Within MS2, intermetallic KPdIn (space group F-43m, cubic) (pressure: 1.5 GPa) is found to have an electronic DOS in a window of about ±0.2 eV centered on the Fermi energy of 0.523 states/eV per atom.
the tungsten vanadium nitride W2VN3 (space group Immm, orthorhombic) (constrained to the Nb2VN3 lattice) was studied in GGA-PBEsol, where its electronic DOS in a window of about ±0.2 eV centered on the Fermi energy equals 0.758 states/eV per atom, its degree of spin polarisation around E_F equals 33.88 % and its maximum local spin moment equals 1.395 μB.
Within GGA-PBE, intermetallic KPb2 (space group Fd-3m, cubic) (remark: doubtful) is found to have an electronic DOS in a window of about ±0.2 eV centered on the Fermi energy of 0.830 states/eV per atom.
Within DFT-LDA, Ni3Cu3Sn2 (space group Pmm2) is found to have an electronic DOS in a window of about ±0.2 eV centered on the Fermi energy of 0.500 states/eV per atom.
dhcp Al (pressure: 6 GPa) was studied in GGA-PBEsol, where its electronic DOS in a window of about ±0.2 eV centered on the Fermi energy equals 0.384 states/eV per atom and its ⟨v_F⟩ equals 12.94 10⁵ m/s.
the copper zinc selenide CuZnSe2 (space group R3m, rhombohedral) (+2% (0001) biaxial strain) was studied in LAK, where its electronic DOS in a window of about ±0.2 eV centered on the Fermi energy equals 0.525 states/eV per atom and its ⟨v_F⟩ equals 4.232 10⁵ m/s.
Within GGA-PBE, PtNiCu3 (space group P3m1) (remark: doubtful) is found to have an electronic DOS in a window of about ±0.2 eV centered on the Fermi energy of 0.771 states/eV per atom.
Within GGA-PBE, Ti3Co3GeSi2 (space group P-62m, hexagonal) (-0.8% (0001) biaxial strain) is found to have an electronic DOS in a window of about ±0.2 eV centered on the Fermi energy of 0.733 states/eV per atom, a strain energy per atom of 1.772 meV per atom and a ⟨σ_∥⟩ (tension positive) of -2.303 GPa.
Within GGA-PBEsol, rutile IrO2 is found to have an electronic DOS in a window of about ±0.2 eV centered on the Fermi energy of 0.484 states/eV per atom.
Zr2Fe (space group I4/mcm) (+1% uniaxial strain along [100]) was studied in DFT-LDA, where its electronic DOS in a window of about ±0.2 eV centered on the Fermi energy equals 1.016 states/eV per atom.
Within PBE+SOC, WSiC2 (space group R3m) (+2.25% uniaxial strain along [0001]) is found to have an electronic DOS in a window of about ±0.2 eV centered on the Fermi energy of 0.379 states/eV per atom and a ⟨v_F⟩ of 3.379 10⁵ m/s.
MoReS2Se2 (space group P-6m2) (-0.5% uniaxial strain along [1-100]) was studied in optB88-vdW, where its electronic DOS in a window of about ±0.2 eV centered on the Fermi energy equals 0.377 states/eV per atom.
the niobium zirconium oxide NbZrO4 (space group P4/mmm, tetragonal) (+1.2% axial strain in the [110] direction) was studied in DFT-LDA, where its electronic DOS in a window of about ±0.2 eV centered on the Fermi energy equals 0.710 states/eV per atom.
NiSi2 (space group Fm-3m) (+2% biaxial strain in the (111) plane, other dimensions held) was studied in WC, where its electronic DOS in a window of about ±0.2 eV centered on the Fermi energy equals 0.319 states/eV per atom and its ⟨v_F⟩ equals 6.832 10⁵ m/s.
the hafnium vanadium nitride HfVN2 (space group P4/mmm, tetragonal) (-2.4% axial strain in the [100] direction) was studied in DFT-LDA (remark: not the ground state), where its electronic DOS in a window of about ±0.2 eV centered on the Fermi energy equals 0.781 states/eV per atom, its ⟨v_F⟩ equals 4.198 10⁵ m/s, its degree of spin polarisation around E_F equals 5.31 % and its maximum local spin moment equals 0.118 μB.
Within r²SCAN, NbSnS2Se2 (space group P3m1, trigonal) is found to have an electronic DOS in a window of about ±0.2 eV centered on the Fermi energy of 0.395 states/eV per atom.
Within DFT-LDA, intermetallic NiMn (space group R-3m, rhombohedral) (remark: doubtful) is found to have an electronic DOS in a window of about ±0.2 eV centered on the Fermi energy of 1.613 states/eV per atom and a ⟨v_F⟩ of 2.860 10⁵ m/s.
Within r²SCAN, the tin telluride Sn5Te4 (space group I4/mmm, tetragonal) is found to have an electronic DOS in a window of about ±0.2 eV centered on the Fermi energy of 0.377 states/eV per atom.
Within DFT-LDA, B2 ScPt (space group Pm-3m) is found to have an electronic DOS in a window of about ±0.2 eV centered on the Fermi energy of 0.590 states/eV per atom, a ⟨v_F⟩ of 7.666 10⁵ m/s, a G_H of 45.33 GPa, a Hill-averaged Young's modulus of 124.4 GPa, an elastic constant C11 of 201.7 GPa and an elastic constant C12 of 142.7 GPa.
Zn3GeO4 (space group Cm, monoclinic) (constrained to the Sn3GeO4 lattice) was studied in DFT-LDA (remark: doubtful), where its electronic DOS in a window of about ±0.2 eV centered on the Fermi energy equals 0.081 states/eV per atom.
intermetallic RuCo3Ni (space group R3m, rhombohedral) was studied in DFT-LDA, where its electronic DOS in a window of about ±0.2 eV centered on the Fermi energy equals 1.359 states/eV per atom, its degree of spin polarisation around E_F equals -37.30 % and its maximum local spin moment equals 1.631 μB.
Within LAK, A15 V3Si is found to have an electronic DOS in a window of about ±0.2 eV centered on the Fermi energy of 1.396 states/eV per atom.
the rubidium iodide RbI3 (space group I4/mmm, tetragonal) was studied in r²SCAN (remark: doubtful), where its electronic DOS in a window of about ±0.2 eV centered on the Fermi energy equals 0.724 states/eV per atom.
Within GGA-PBEsol, a free-standing 2D crystal of tantalum sulfide TaS2 is found to have an electronic DOS in a window of about ±0.2 eV centered on the Fermi energy of 0.494 states/eV per atom and an average two-dimensional elastic modulus E_2D of 101.4 N/m.